2H-MoTe₂:Sb (P63/mmc, [Sb] = 2.6×10²⁰ cm⁻³, 1% of Te sites), layered crystal in bulk form, neutral dopant superlattice, r2SCAN+rVV10 cell parameters of the undoped host, SOC excluded
functional: TASK on r2SCAN+rVV10 geometries
remark: the same calculation in HSE06 missed its lab check; the sampled k-points may miss some valleys
optical bandgap increase of the undoped host with as many holes in a homogeneous neutralizing background: 0.057 eV
m*h,opt of the undoped host at matched carrier density with jellium compensation: 1.10 mₑ
unscreened plasma energy of the undoped host at the same hole concentration with a jellium background: 0.571 eV

dissociation of adsorbed AlH(CH₃)₂Cl into adsorbed AlH(CH₃)Cl and CH₃ on the (101) surface of θ-CuAl₂, Al/Cu-terminated
functional: harmonic transition-state theory on r2SCAN+rVV10//rev-vdW-DF2
remark: the same calculation in rev-vdW-DF2 missed its lab check on barriers; the barrier may be far too high, as the path may not begin at the reactant's lowest pose
log10 kb (s⁻¹ per site, unit coverages) at 300 °C: 3.5